Simulation summary

- C16H8O8Th (C2/c, No. 15): r2SCAN+rVV10 energy separation ΔE to the next valence band 0.12 eV
- MgPt6Al8 (R-3, No. 148): DFT-r2SCAN real part of the dielectric function at 633 nm 0.80, imaginary part of the dielectric constant at a wavelength of 633 nm 9.8
- C12H12ClCuN5O6 (P-1, No. 2): r2SCAN+rVV10 shifted to the HSE06 gap direct absorption onset at α = 1 μm⁻¹ 3.78 eV, calculated absorption onset relative to the band gap 0.02 eV, direct absorption onset at α = 10 μm⁻¹ 3.78 eV, α_dir(589 nm) 0.00 per μm, limiting efficiency of a 0.5-micrometre-thick solar cell based on the direct absorption spectrum 0.2 %
- AgAu5Bi (P4/mmm): DFT-r2SCAN free-carrier plasma energy without interband screening 6.60 eV, minimum unscreened plasma energy over polarizations 6.19 eV, plasmonic FOM (−Re ε/Im ε) at 633 nm 1.2, total solar absorptance of an opaque surface 24 %, daylight transmission at 10 nm thickness 29 %, hyperbolic window width 0.00 eV
- NiZn5 (P-62m, No. 189): DFT-r2SCAN intraband plasma frequency 7.51 eV, Fermi velocity vF (rms) 9.73 ×10⁵ m/s, interconnect figure of merit ρλ 8.62 ×10⁻¹⁶ Ω m², smallest principal plasma frequency 7.38 eV, maximum plasma frequency 7.78 eV, figure of merit ρλ along the optimal transport axis 8.11 ×10⁻¹⁶ Ω m²
- Cu6IrO8Br (Fm-3m, No. 225): DFT-r2SCAN energy above the convex hull 0.0 meV per atom, atomisation energy per atom 4.18 eV per atom, ρ 6.96 g/cm³, ΔEf with SOC -0.780 eV per atom
- La2Pt8As (Amm2, No. 38): DFT-r2SCAN average volume per atom 19 Å³/atom
- Ca3MgIn2 (P4/mmm, No. 123): DFT-r2SCAN mean Ca Bader volume 16.4 Å^3, mean Mg Bader volume 39.2 Å^3, mean In Bader volume 43.3 Å^3